formula  symmetry  system  method  remark  result  lab value
tetragonal ordered Mg0.75Zn0.25Te  I-42m  -  hybrid DFT (HSE06)  -  calculated electronic band gap 2.94 eV  -
orthorhombic Mo2Ti4Si5  Ibam  -  DFT (r2SCAN)  -  shear modulus of elasticity 120 GPa; elastic modulus 294 GPa  -
monoclinic Rb2MoO8  P2_1/c  -  r²SCAN+rVV10  -  cell volume per atom 15.4 Å³ per atom  -
Rb3SrNb4(PO4)8  C2/m  -  hybrid DFT (HSE06)  the magnetic order is undecided  net spin moment 0.02 μB/atom  -
monoclinic RuNdSr2O6  C2/m  -  r²SCAN+rVV10  -  me* 0.91 m0  -
hexagonal Sn3Ba  P6_3/mmc  -  DFT (r2SCAN)  -  shear modulus of elasticity 16 GPa; elastic modulus 41 GPa  -
Hf2Ge  Pnma  -  DFT (r2SCAN)  -  formation energy E_f of the most favorable swap defect between two different elements 2.74 eV  -
tetragonal Ga2SiTe  I-42d  -  hybrid DFT (HSE06)  -  calculated Eg^dir 1.59 eV; ρ 4.71 g cm⁻³; energy above the lowest-energy combination of other phases 28 meV/atom  -
monoclinic ordered AgIn0.5Ga0.5O2  P2/m  -  DFT (r2SCAN)  -  cell volume per atom 13.3 Å³ per atom  -
monoclinic IrCa2K2O6  C2/m  -  DFT (r2SCAN)  -  net spin moment 0.00 μB/atom  -
tetragonal ordered Hg0.5Cd0.5Te  P-4m2  -  DFT (r2SCAN)  -  calculated Eg^dir 0.28 eV  -
trigonal Ga4K2O7  P-31m  -  r²SCAN+rVV10, averaged at 300 K  -  avg. mh* 2.47 m0  -
triclinic WCr7Sr8O32  P1  -  DFT (r2SCAN)  -  net spin moment 0.00 μB/atom  -
(010)-oriented C54 TiGe2 surface  -  -  DFT (LDA)  -  surface energy 1.65 J/m²  -
hexagonal Be2Mn  P6_3/mmc  -  DFT (r2SCAN)  -  ΔEf -0.24 eV atom⁻¹  -
rhombohedral GaCoLa2O6  R-3  -  r²SCAN+rVV10, averaged at 300 K  -  avg. mh* 4.53 m0  -
trigonal Sm2O2Se  P-3m1  -  r²SCAN+rVV10  4f levels left out  calculated electronic band gap 2.46 eV  -
(041)-oriented orthorhombic Ga2IrNi5 surface  Pbam  -  DFT (r2SCAN)  -  workfunction 4.83 eV  -
ScAu2In  Fm-3m  -  DFT (r2SCAN)  -  shear modulus of elasticity 25 GPa; elastic modulus 71 GPa  -
Li2BeGeO4  I-4  -  evGW0 from r²SCAN  -  Eg^dir (evGW₀) 8.32 eV  -
ZnSnBiAs  R3m  (01-15) surface  r²SCAN+rVV10  -  surface energy 0.52 J/m²  -
tetragonal ordered Cd0.75Zn0.25Te  I-42m  -  hybrid DFT (HSE06)  -  valence band complexity factor Nv*K* from HSE06 1.5; HSE06 hole effective mass along the lightest direction 0.51 m0; HSE06 hole effective mass along the heaviest direction 0.53 m0; smallest HSE06-calculated vertical energy distance from the hole band to the next band near the VB edge 0.01 eV; assured valence-band Fermi surface complexity factor Nv*K* from HSE06 1.5; assured DOS mass md* for holes from HSE06 0.69 m0  -
(112)-oriented orthorhombic RhRu6Ta5 surface  Immm  -  DFT-PBEsol  -  surface energy 2.81 J/m²  -
LaCu4Zn2  I4/mmm  -  r²SCAN+rVV10  -  elongation of the Wulff shape 1; Wulff shape flatness 1.025; percentage area of the main crystallographic form in the equilibrium habit 26 %; average surface energy of the equilibrium crystal shape 1.51 J/m²; ΔEf (5 nm particle) -0.024 eV atom⁻¹; sphericity of the Wulff shape 0.98  -
rhombohedral Zr2HfThN4  R3m  -  DFT (r2SCAN)  -  ρ 10.33 g cm⁻³; energy above the lowest-energy combination of other phases 46 meV/atom; E_coh per atom 7.22 eV atom⁻¹; density of states at the Fermi level 0.29 per eV per atom  -
rhombohedral Ti8O13  R-3  -  r²SCAN+U+rVV10  -  maximum local moment m_max 0.62 Bohr magnetons; saturation magnetization 0.00 T; min(E_non-FM) − EFM -8 meV per magnetic atom  -
Ca3Cu2Al7  R-3m  (0001) surface  DFT (r2SCAN)  on (0001), next to Al and Ca  kinetic barrier to dissociation of surface-bound H2 with the r2SCAN meta-GGA 0.61 eV; Ea(H2(g) dissociative adsorption, r2SCAN) 0.513 eV; DFT-r2SCAN energy of side-by-side H2 dissociation products -0.39 eV; ETS for H2 dissociation in r2SCAN 0.51 eV  -
CuAlTe2  I-42d  (102) surface  DFT (r2SCAN)  -  surface energy 0.45 J/m²  -
cubic TaHoRa2O6  Fm-3m  -  DFT (r2SCAN)  4f moments left out  net spin moment 0.00 μB/atom  -
orthorhombic BiSnLa  Cmcm  -  DFT (r2SCAN)  -  ΔEf -0.84 eV atom⁻¹  -
bcc W  -  -  DFT (r2SCAN)  -  average surface energy of the equilibrium crystal shape 3.686 J/m²; Wulff shape flatness 1; elongation of the Wulff shape 1; sphericity of the Wulff shape 0.97; ΔEf (5 nm particle) 0.451 eV atom⁻¹  mean surface energy = 2.9 J/m² (crystal-vapor)
orthorhombic ordered Ga0.5Al0.5As0.5P0.5  I2_12_12_1  -  hybrid DFT (HSE06)  -  valence band complexity factor Nv*K* from HSE06 1.8; HSE06 hole effective mass along the lightest direction 0.54 m0; HSE06 hole effective mass along the heaviest direction 0.56 m0; smallest HSE06-calculated vertical energy distance from the hole band to the next band near the VB edge 0.01 eV; assured valence-band Fermi surface complexity factor Nv*K* from HSE06 1.8; assured DOS mass md* for holes from HSE06 0.81 m0  -